crystal	symmetry	functional	refractive index	birefringence
SrAg2Br4	I4/mmm	r2SCAN, of the electrons alone	2.016	0.016